At the DFT-PBEsol level, a neutral Al-on-Cu antisite in AlCu in R-3m (32-atom cell) shows a density of states within about 0.4 eV of the Fermi energy of 0.313 states/eV per atom. According to DFT (LDA), a neutral vacancy on the Ga sublattice (VGa) (next to 1 As and 3 Sb) in Ga₃PAsSb in P3m1, no. 156 (pure-element reservoirs, 24-atom supercell) has an E_f of 1.48 eV. At the DFT (LDA) level, ilmenite-type magnesium metagermanate shows an average electron effective mass of 0.35 mₑ. At the DFT-PBE level, a slab cut parallel to the (110) plane of Fe₃Ni₂ (approximately 8 Å thick, {321} in cubic notation, with manganese replacing the outermost iron) shows a total magnetic moment per atom of 2.07 μ_B/atom. At the DFT (r2SCAN) level, the (100) facet of MgIn₃ in I4/mmm, no. 139 (6.9-Å-thick slab) shows a vacuum work function of 4.11 eV. According to MS2, ordered Si₀.₁₂₅Ge₀.₈₇₅ in Cm, no. 8 has a density of states within about 0.4 eV of the Fermi energy of 0.033 states/eV per atom. At the MS2 level, a neutral vacancy on the W sublattice (v_{W}) (site 3 of 4) in VW₄Ge₃Si₇ in Cm, no. 8 (pure-element reservoirs, 30-atom supercell) (remark: doubtful: it includes the strain energy of another functional's geometry) shows an E_f of 3.30 eV. According to PET-MAD-S 1.6 (machine-learned potential), CdIn2Se4 in I-42m has a ΔE_f of -0.73 eV/atom.